Computed values

rev-vdW-DF2 run on the reaction Al(N(CH3)2)2* + RuCl2(CO)3* → Al(N(CH3)2)2Cl* + RuCl(CO)3* on Al/Ru-terminated RuAl(110) (remark: the barrier may be too low, as DFT didn't follow the whole path) finished: transition-state Ru–Cl bond length for the bond being broken = 2.42 Å, aluminum-chlorine distance in the activated complex (bond being formed) = 3.39 Å, magnitude of the TS imaginary frequency with the slab atoms held fixed = 96 1/cm, transition-state net Bader charge of the adsorbate = -2.42 e, E_ZPE(TS) − E_ZPE(IS) = -0.02 eV